gaseous CuH(vtms), name: hydrido(vinyltrimethylsilane)copper by G0W0@ωB97X-D3(BJ)//ωB97X-D3(BJ) (remark: not checked against measurements) → binding energy of occupied level 13, counted from the highest, with levels of like energy grouped 15.1 eV, binding energy of occupied level 14, counted from the highest, with levels of like energy grouped 15.9 eV, binding energy of occupied level 15, counted from the highest, with levels of like energy grouped 16.9 eV, binding energy of occupied level 16, counted from the highest, with levels of like energy grouped 19.9 eV, binding energy of occupied level 17, counted from the highest, with levels of like energy grouped 22.3 eV, binding energy of occupied level 18, counted from the highest, with levels of like energy grouped 23.2 eV